Computed values

- Ru3IrO8 (No. 71): r2SCAN meta-GGA bulk modulus divided by modulus of rigidity 2.46, longitudinal acoustic velocity 7.05 km s⁻¹, shear sound velocity 3.62 km s⁻¹, average sound velocity 4.06 km s⁻¹, θ_Debye 551 K, minimum lattice thermal conductivity κ_min 1.7 W/(m K)
- Y2ZrPt2 (No. 127): r2SCAN meta-GGA (remark: metallic, and in good metals electrons carry most of the heat) bulk modulus divided by modulus of rigidity 3.49, longitudinal acoustic velocity 3.99 km s⁻¹, shear sound velocity 1.82 km s⁻¹, average sound velocity 2.05 km s⁻¹, θ_Debye 216 K, minimum lattice thermal conductivity κ_min 0.53 W/(m K)
- BaCo2(PO4)2 (No. 14): r2SCAN+U bulk modulus divided by modulus of rigidity 2.24, longitudinal acoustic velocity 5.13 km s⁻¹, shear sound velocity 2.71 km s⁻¹, average sound velocity 3.03 km s⁻¹, θ_Debye 371 K, minimum lattice thermal conductivity κ_min 0.99 W/(m K)
- Er3Ru2Ge3 (No. 63): r2SCAN meta-GGA (remark: metallic, and in good metals electrons carry most of the heat) bulk modulus divided by modulus of rigidity 1.81, longitudinal acoustic velocity 4.52 km s⁻¹, shear sound velocity 2.55 km s⁻¹, average sound velocity 2.83 km s⁻¹, θ_Debye 314 K, minimum lattice thermal conductivity κ_min 0.74 W/(m K)
- MgRhZn2 (No. 139): r2SCAN meta-GGA (remark: metallic, and in good metals electrons carry most of the heat) bulk modulus divided by modulus of rigidity 2.64, longitudinal acoustic velocity 4.93 km s⁻¹, shear sound velocity 2.48 km s⁻¹, average sound velocity 2.78 km s⁻¹, θ_Debye 341 K, minimum lattice thermal conductivity κ_min 0.94 W/(m K)
- CoFeAlO4 (No. 91): r2SCAN+U bulk modulus divided by modulus of rigidity 2.30, longitudinal acoustic velocity 8.02 km s⁻¹, shear sound velocity 4.21 km s⁻¹, average sound velocity 4.71 km s⁻¹, θ_Debye 647 K, minimum lattice thermal conductivity κ_min 2.0 W/(m K)
- SrHf2F10 (No. 15): r2SCAN meta-GGA bulk modulus divided by modulus of rigidity 2.09, longitudinal acoustic velocity 3.59 km s⁻¹, shear sound velocity 1.94 km s⁻¹, average sound velocity 2.16 km s⁻¹, θ_Debye 264 K, minimum lattice thermal conductivity κ_min 0.70 W/(m K)
- Ca4YPd5 (No. 123): r2SCAN meta-GGA (remark: metallic, and in good metals electrons carry most of the heat) bulk modulus divided by modulus of rigidity 2.35, longitudinal acoustic velocity 4.09 km s⁻¹, shear sound velocity 2.13 km s⁻¹, average sound velocity 2.39 km s⁻¹, θ_Debye 255 K, minimum lattice thermal conductivity κ_min 0.60 W/(m K)
- Y4Ni4In (No. 12): r2SCAN meta-GGA (remark: metallic, and in good metals electrons carry most of the heat) bulk modulus divided by modulus of rigidity 4.52, longitudinal acoustic velocity 4.10 km s⁻¹, shear sound velocity 1.70 km s⁻¹, average sound velocity 1.92 km s⁻¹, θ_Debye 210 K, minimum lattice thermal conductivity κ_min 0.56 W/(m K)
- Sr2YPtO6 (No. 14): r2SCAN meta-GGA bulk modulus divided by modulus of rigidity 2.44, longitudinal acoustic velocity 5.87 km s⁻¹, shear sound velocity 3.02 km s⁻¹, average sound velocity 3.38 km s⁻¹, θ_Debye 420 K, minimum lattice thermal conductivity κ_min 1.2 W/(m K)
- InGaSn3 (No. 11): r2SCAN meta-GGA (remark: metallic, and in good metals electrons carry most of the heat) bulk modulus divided by modulus of rigidity 5.33, longitudinal acoustic velocity 2.72 km s⁻¹, shear sound velocity 1.05 km s⁻¹, average sound velocity 1.20 km s⁻¹, θ_Debye 119 K, minimum lattice thermal conductivity κ_min 0.30 W/(m K)
- BiPd2F11 (No. 140): r2SCAN meta-GGA bulk modulus divided by modulus of rigidity 2.22, longitudinal acoustic velocity 5.09 km s⁻¹, shear sound velocity 2.70 km s⁻¹, average sound velocity 3.02 km s⁻¹, θ_Debye 371 K, minimum lattice thermal conductivity κ_min 1.0 W/(m K)
- AuSn3As2 (No. 71): r2SCAN meta-GGA (remark: metallic, and in good metals electrons carry most of the heat) bulk modulus divided by modulus of rigidity 2.55, longitudinal acoustic velocity 3.62 km s⁻¹, shear sound velocity 1.84 km s⁻¹, average sound velocity 2.06 km s⁻¹, θ_Debye 214 K, minimum lattice thermal conductivity κ_min 0.49 W/(m K)
- YbRh2Si2 (No. 139): r2SCAN meta-GGA (remark: metallic, and in good metals electrons carry most of the heat) bulk modulus divided by modulus of rigidity 1.64, longitudinal acoustic velocity 5.48 km s⁻¹, shear sound velocity 3.18 km s⁻¹, average sound velocity 3.53 km s⁻¹, θ_Debye 415 K, minimum lattice thermal conductivity κ_min 1.0 W/(m K)
- CaAg2GaF8 (No. 10): r2SCAN meta-GGA bulk modulus divided by modulus of rigidity 2.10, longitudinal acoustic velocity 3.18 km s⁻¹, shear sound velocity 1.72 km s⁻¹, average sound velocity 1.91 km s⁻¹, θ_Debye 234 K, minimum lattice thermal conductivity κ_min 0.62 W/(m K)
- Cd4OF6 (No. 137): r2SCAN meta-GGA bulk modulus divided by modulus of rigidity 3.25, longitudinal acoustic velocity 4.87 km s⁻¹, shear sound velocity 2.28 km s⁻¹, average sound velocity 2.56 km s⁻¹, θ_Debye 318 K, minimum lattice thermal conductivity κ_min 0.91 W/(m K)
- Sr2Ga3Al4Ge (P-4m2): r2SCAN meta-GGA (remark: metallic, and in good metals electrons carry most of the heat) bulk modulus divided by modulus of rigidity 1.75, longitudinal acoustic velocity 4.92 km s⁻¹, shear sound velocity 2.80 km s⁻¹, average sound velocity 3.11 km s⁻¹, θ_Debye 334 K, minimum lattice thermal conductivity κ_min 0.76 W/(m K)
- RbK2TlBr4 (P2/m): r2SCAN+rVV10 bulk modulus divided by modulus of rigidity 2.25, longitudinal acoustic velocity 2.72 km s⁻¹, shear sound velocity 1.44 km s⁻¹, average sound velocity 1.61 km s⁻¹, θ_Debye 144 K, minimum lattice thermal conductivity κ_min 0.28 W/(m K)
- RhPtSn (No. 194): r2SCAN meta-GGA (remark: metallic, and in good metals electrons carry most of the heat) bulk modulus divided by modulus of rigidity 5.23, longitudinal acoustic velocity 4.22 km s⁻¹, shear sound velocity 1.65 km s⁻¹, average sound velocity 1.87 km s⁻¹, θ_Debye 219 K, minimum lattice thermal conductivity κ_min 0.65 W/(m K)
- SrLaIn6 (No. 123): r2SCAN meta-GGA (remark: metallic, and in good metals electrons carry most of the heat) bulk modulus divided by modulus of rigidity 1.69, longitudinal acoustic velocity 3.42 km s⁻¹, shear sound velocity 1.96 km s⁻¹, average sound velocity 2.18 km s⁻¹, θ_Debye 215 K, minimum lattice thermal conductivity κ_min 0.45 W/(m K)
- SrMg6Au4 (No. 187): r2SCAN meta-GGA (remark: metallic, and in good metals electrons carry most of the heat) bulk modulus divided by modulus of rigidity 2.88, longitudinal acoustic velocity 3.59 km s⁻¹, shear sound velocity 1.75 km s⁻¹, average sound velocity 1.97 km s⁻¹, θ_Debye 212 K, minimum lattice thermal conductivity κ_min 0.52 W/(m K)
- ordered Rb0.5K0.5SbS2 (No. 5): r2SCAN+rVV10 bulk modulus divided by modulus of rigidity 2.77, longitudinal acoustic velocity 2.90 km s⁻¹, shear sound velocity 1.43 km s⁻¹, average sound velocity 1.61 km s⁻¹, θ_Debye 154 K, minimum lattice thermal conductivity κ_min 0.33 W/(m K)
- Mg4In3 (No. 176): r2SCAN meta-GGA (remark: metallic, and in good metals electrons carry most of the heat) bulk modulus divided by modulus of rigidity 4.57, longitudinal acoustic velocity 3.54 km s⁻¹, shear sound velocity 1.46 km s⁻¹, average sound velocity 1.65 km s⁻¹, θ_Debye 173 K, minimum lattice thermal conductivity κ_min 0.44 W/(m K)
- Cu2CdSnTe4 (No. 121): r2SCAN+rVV10 bulk modulus divided by modulus of rigidity 2.54, longitudinal acoustic velocity 3.60 km s⁻¹, shear sound velocity 1.83 km s⁻¹, average sound velocity 2.05 km s⁻¹, θ_Debye 197 K, minimum lattice thermal conductivity κ_min 0.42 W/(m K)